According to transition-state theory on rev-vdW-DF2//r²SCAN+rVV10, the reaction Ru(CO)3(tmm·H)* + H2 → RuH(CO)3* + tmm·H2 on β-Si3N4(0001) with 6.0 OH and 6.0 NH per nm², carrying the product of O-H* + Ru(tmm)(CO)3 → O-Ru(CO)3(tmm·H)* (1.50 nm² cell, gas at 10 Pa) (remark: not checked against measurements; the slab has a lower form; with estimated vibrations) has a log10(net TOF / s⁻¹) at 150 °C, without competing reactions of -11.1, a log10(net TOF / s⁻¹) at 250 °C, without competing reactions of -8.4, a log10(net TOF / s⁻¹) at 350 °C, without competing reactions of -6.6 and a log10(net TOF / s⁻¹) at 450 °C, without competing reactions of -5.3.
At the transition-state theory on HSE06-D3(BJ)//r²SCAN+rVV10 level, the reaction O-H* + SiH3(nBu) → O-SiH2(nBu)* + H2 (SiH3(nBu) = butylsilane) on methylated a-SiO<sub>2</sub> (SiOCH model) with 2.8 Si-CH<sub>3</sub> and 1.4 OH per nm² (1.45 nm² surface unit cell, gas-phase pressure of 10 Pa) (remark: r2SCAN+rVV10 missed its lab check on sticking probabilities; one patch of a glass that a learned potential made; the slab may have a lower form) shows a log10(net TOF / s⁻¹) at 150 °C, without competing reactions of -12.2, a log10(net TOF / s⁻¹) at 250 °C, without competing reactions of -10.2, a log10(net TOF / s⁻¹) at 350 °C, without competing reactions of -8.8 and a log10(net TOF / s⁻¹) at 450 °C, without competing reactions of -7.8.
According to transition-state theory on r²SCAN+rVV10, the reaction [C6H5N]H* + Hf(MeCp)2Me(OMe) → [C6H5N]Hf(MeCp)2(OMe)* + CH4 (Hf(MeCp)2Me(OMe) = methoxo(methyl)bis(methylcyclopentadienyl)hafnium) at a full inhibitor layer of aniline (bound by aniline → C6H6N* + ½ H2; 2.0 per nm²) on clean tungsten (110) surface (1.48 nm² surface unit cell, gas-phase pressure of 10 Pa) (remark: not checked against measurements; a spectator ligand has slipped on or left its metal; with estimated vibrations) has a log10(net TOF / s⁻¹) at 150 °C, without competing reactions of -5.5, a log10(net TOF / s⁻¹) at 250 °C, without competing reactions of -5.3 and a log10(net TOF / s⁻¹) at 350 °C, without competing reactions of -5.1.
At the transition-state theory on optB88-vdW//r²SCAN+rVV10 level, the reaction [C4H7O]* + Mo(NtBu)2(NMe2)2 → NMe2* + [C4H7O]Mo(NtBu)2(NMe2)* (Mo(NtBu)2(NMe2)2 = bis(tert-butylimido)bis(dimethylamido)molybdenum) at a full inhibitor layer of butanal (bound by butanal → C4H7O* + ½ H2; 5.9 per nm²), less one molecule per cell, on bare Mo(110) (1.54 nm² cell, gas at 10 Pa) (remark: not checked against measurements; from a constrained structure, not a true saddle; the final products' energy is unknown; with estimated vibrations) shows a log10(net TOF / s⁻¹) at 150 °C, without competing reactions of -59.4, a log10(net TOF / s⁻¹) at 250 °C, without competing reactions of -49.3 and a log10(net TOF / s⁻¹) at 350 °C, without competing reactions of -42.4.
According to transition-state theory on ωB97M-V//r²SCAN+rVV10, the reaction HCOOH → CHO2* + H* on non-crystalline Al<sub>2</sub>O<sub>3</sub> with 7.2 surface OH groups per square nanometer (1.11 nm² surface unit cell, gas-phase pressure of 10 Pa) (remark: r2SCAN+rVV10 missed its lab check on sticking probabilities; includes a surface proton's move; no saddle was found; one patch of a glass that a learned potential made; the product can fall back, so it assumes a further step that takes 1 s; the slab has a lower form) has a log10(net TOF / s⁻¹) at 150 °C, without competing reactions of 1.5, a log10(net TOF / s⁻¹) at 250 °C, without competing reactions of -1.4, a log10(net TOF / s⁻¹) at 350 °C, without competing reactions of -3.3 and a log10(net TOF / s⁻¹) at 450 °C, without competing reactions of -4.7.
According to transition-state theory on r²SCAN+rVV10, the reaction O-[C3H9Si]* + HfCl4 → O-HfCl3* + [C3H9Si]Cl at a full inhibitor layer of (dimethylamino)trimethylsilane (bound by SiMe3(NMe2) + H* → SiC3H9* + C2H7N; 2.5 per nm²) on non-crystalline HfO<sub>2</sub> with 6.7 surface OH groups per square nanometer (1.19 nm² surface unit cell, gas-phase pressure of 10 Pa) (remark: not checked against measurements; one patch of a glass that a learned potential made; with estimated vibrations) has a log10(net TOF / s⁻¹) at 150 °C, without competing reactions of -1.6, a log10(net TOF / s⁻¹) at 250 °C, without competing reactions of -1.2 and a log10(net TOF / s⁻¹) at 350 °C, without competing reactions of -1.2.
At the transition-state theory on rev-vdW-DF2//r²SCAN+rVV10 level, the reaction MoO2Cl2 → MoO2Cl* + Cl* at a full inhibitor layer of aniline (bound by aniline → C6H6N* + ½ H2; 2.0 per nm²), less one molecule per cell, on clean cobalt (0001) surface (1.47 nm² surface unit cell, gas-phase pressure of 10 Pa) (remark: not checked against measurements; from a constrained structure, not a true saddle; the product can fall back, so it assumes a further step that takes 1 s; with estimated vibrations) shows a log10(net TOF / s⁻¹) at 250 °C, without competing reactions of 0.5, a log10(net TOF / s⁻¹) at 400 °C, without competing reactions of 0.4 and a log10(net TOF / s⁻¹) at 550 °C, without competing reactions of 0.3.
At the transition-state theory on optB88-vdW//r²SCAN+rVV10 level, the reaction [C4H9O3P]H* + Mo(NtBu)2(NMe2)2 → [C4H9O3P]Mo(NtBu)2(NMe2)* + HNMe2 (Mo(NtBu)2(NMe2)2 = bis(tert-butylimido)bis(dimethylamido)molybdenum) at a full inhibitor layer of butylphosphonic acid (bound by BuPO3H2 → PC4H10O3* + ½ H2; 5.6 per nm²) on clean (100) surface of TiN (1.78 nm² surface unit cell, gas-phase pressure of 10 Pa) (remark: not checked against measurements; from a constrained structure, not a true saddle; its electronic state is in doubt; the final products' energy is unknown; with estimated vibrations) shows a log10(net TOF / s⁻¹) at 150 °C, without competing reactions of -109.6, a log10(net TOF / s⁻¹) at 250 °C, without competing reactions of -90.0 and a log10(net TOF / s⁻¹) at 350 °C, without competing reactions of -76.7.
According to transition-state theory on optB88-vdW//r²SCAN+rVV10, the reaction O-H* + MoO2Cl2 → O-MoO2Cl* + HCl at a full inhibitor layer of butanethiol (bound by BuSH + OH* → C4H9S* + H2O; 2.7 per nm²), less one molecule per cell, on non-crystalline TiO<sub>2</sub> with 4.1 surface OH groups per square nanometer (1.46 nm² surface unit cell, gas-phase pressure of 10 Pa) (remark: not checked against measurements; one patch of a glass that a learned potential made; with estimated vibrations) has a log10(net TOF / s⁻¹) at 250 °C, without competing reactions of 2.0, a log10(net TOF / s⁻¹) at 400 °C, without competing reactions of 1.7 and a log10(net TOF / s⁻¹) at 550 °C, without competing reactions of 1.3.
According to transition-state theory on optB88-vdW//r²SCAN+rVV10, the reaction RuO4 → RuO3* + O* at a full inhibitor layer of aniline (bound by aniline → C6H6N* + ½ H2; 1.9 per nm²), less one molecule per cell, on clean ruthenium (0001) surface (1.57 nm² surface unit cell, gas-phase pressure of 10 Pa) (remark: not checked against measurements; an unconfirmed saddle; its electronic state is in doubt; with estimated vibrations) has a log10(net TOF / s⁻¹) at 150 °C, without competing reactions of 4.3, a log10(net TOF / s⁻¹) at 250 °C, without competing reactions of 4.3 and a log10(net TOF / s⁻¹) at 350 °C, without competing reactions of 4.2.
According to transition-state theory on rev-vdW-DF2//r²SCAN+rVV10, the reaction O-H* + MoCl5 → O-MoCl4* + HCl at a full inhibitor layer of butylphosphonic acid (bound by BuPO3H2 + OH* → PC4H10O3* + H2O; 4.5 per nm²), less one molecule per cell, on hydroxylated monoclinic ZrO2(-111), with 4.5 bridging OH per nm² (1.33 nm² cell, gas at 10 Pa) (remark: not checked against measurements; a surface atom is drawn up, over an unknown barrier; an unconfirmed saddle; other bonds change too; the reference layer relaxed to a lower form; the separated products may be too high; with estimated vibrations) has a log10(net TOF / s⁻¹) at 250 °C, without competing reactions of -11.6, a log10(net TOF / s⁻¹) at 400 °C, without competing reactions of -9.1 and a log10(net TOF / s⁻¹) at 550 °C, without competing reactions of -7.5.
According to transition-state theory on optB88-vdW//r²SCAN+rVV10, the reaction Hf(NMe2)4 → Hf(NMe2)3* + NMe2* (Hf(NMe2)4 = tetrakis(dimethylamido)hafnium) at a full inhibitor layer of butanethiol (bound by BuSH → C4H9S* + ½ H2; 5.6 per nm²), less one molecule per cell, on clean copper (110) surface (1.08 nm² surface unit cell, gas-phase pressure of 10 Pa) (remark: not checked against measurements; a surface atom is drawn up, over an unknown barrier; from a constrained structure, not a true saddle; the final products' energy is unknown; the inhibitors move aside, over an unknown barrier; with estimated vibrations) has a log10(net TOF / s⁻¹) at 150 °C, without competing reactions of -37.8, a log10(net TOF / s⁻¹) at 250 °C, without competing reactions of -31.6 and a log10(net TOF / s⁻¹) at 350 °C, without competing reactions of -27.4.